DFT results

With hybrid DFT (HSE06), we obtain for Sn$_2$Pd$_9$Hf (P4/mmm) a formation enthalpy of -0.81 eV/atom.

Calculations on Co$_3$Si$_2$ (P4/mmm) with SevenNet-0 (machine-learned potential) yield a formation enthalpy of -0.40 eV/atom.

Calculations on AlPtTa$_6$ (Pm$\bar{3}$) with DFT-PBEsol yield a formation enthalpy of -0.29 eV/atom.

With DFT-PBEsol, we obtain for In$_2$Ba$_3$O$_6$ (I4/mmm) a formation enthalpy of -2.27 eV/atom.

With DFT (LDA), we obtain for HfSc$_6$GeN (F$\bar{4}$3m) (remark: doubtful: it includes the strain energy of another functional's geometry) a formation enthalpy of -0.69 eV/atom.

With OFR2, we obtain for IrSnVS$_6$ (Cm) (remark: doubtful: it includes the strain energy of another functional's geometry) a formation enthalpy of -0.66 eV/atom.

Calculations on GaLuY$_6$O (F$\bar{4}$3m) with rMS-RPBEl yield a formation enthalpy of -0.66 eV/atom.

Calculations on SrAg2CuF8 (I-4) with DFT-PBEsol yield a formation enthalpy of -1.83 eV/atom.

With SevenNet-l3i5 (machine-learned potential), we obtain for cubic Laves phase Mn$_2$U a formation enthalpy of -0.05 eV/atom.

Experiment gives Ni3Ge (Pm-3m) a formation enthalpy of -117 kJ/mol. Calculations on L12 Ni$_3$Ge with RPA@r²SCAN yield a formation enthalpy of -0.26 eV/atom.

With SCAN, we obtain for PbTaNO2 (P4mm) a formation enthalpy of -1.78 eV/atom.

Calculations on MnFe$_2$ (P$\bar{3}$m1) with DFT (r2SCAN) (remark: doubtful) yield a formation enthalpy of 0.11 eV/atom.

With vdW-DF2, we obtain for ordered In$_{0.25}$Al$_{0.75}$Sb$_{0.5}$As$_{0.5}$ (R3m) a formation enthalpy of -0.38 eV/atom.

Calculations on Ga7As6Sb (R3m) with DFT (r2SCAN) yield a formation enthalpy of -0.41 eV/atom.

Calculations on Cs2SnCl4I2 (I4/mmm) with DFT-PBEsol yield a formation enthalpy of -1.45 eV/atom.

Calculations on CuBaTeO$_6$ (P$\bar{3}$1c) with DFT-PBEsol yield a formation enthalpy of -1.36 eV/atom.

Calculations on ZnSnSSe (P6$_3$mc) with DFT-PBEsol yield a formation enthalpy of -0.41 eV/atom.

Calculations on Ag$_7$Pt (Fm$\bar{3}$m) with DFT (r2SCAN) yield a formation enthalpy of -0.03 eV/atom.

With PET-MAD-S 1.6 (machine-learned potential), we obtain for Sn3Ge5Se8 (P1) (remark: doubtful: it includes the strain energy of another functional's geometry) a formation enthalpy of -0.28 eV/atom.

With SevenNet-l3i5 (machine-learned potential), we obtain for PtNb$_2$ (I4/mcm) a formation enthalpy of -0.37 eV/atom.

Calculations on Cu$_{10}$PtNi$_5$ (Cmmm) with MACE-MPA-0 (machine-learned potential) yield a formation enthalpy of 0.00 eV/atom.

With HSE06+D3(BJ), we obtain for C16H22Br6F2N2Sn (P-1) (remark: doubtful: the cell isn't fully relaxed) a formation enthalpy of -0.36 eV/atom.

With mBEEF, we obtain for SnCaO$_2$ (Pmmn) (remark: doubtful: it includes the strain energy of another functional's geometry) a formation enthalpy of -2.19 eV/atom.

With BLYP, we obtain for Cr$_2$La$_2$CSi$_2$ (I4/mmm) (remark: doubtful: it includes the strain energy of another functional's geometry) a formation enthalpy of -0.32 eV/atom.